DFT results

compound, system, functional, remark, "core-level Mo 3d5/2 binding energy (from the Fermi level, calibrated to one measured line) [eV]", core-level Mo 3d5/2 binding-energy shift (relative to the substrate's own line) [eV], initial-state part of the Mo 3d5/2 shift (relative to the substrate's own line) [eV], final-state (screening) part of the Mo 3d5/2 shift (relative to the substrate's own line) [eV]
O(2×1)/Mo(110) with threefold-hollow adsorption at θ_O = 0.5, "surface Mo atom (bonded to 2 O and 10 Mo, and to Cl of the adsorbate; 1.1 Å below the adsorbate-free surface's top heavy atom; one of 2 alike) beside the adsorbed product of the step HfCl4 → HfCl3* + Cl*, adsorption density 0.89 nm⁻²", r²SCAN ΔSCF on r²SCAN+rVV10 geometries, "its lab check passed, but had no case like this; the product may have lower forms", 228.28, 0.38, 0.46, -0.08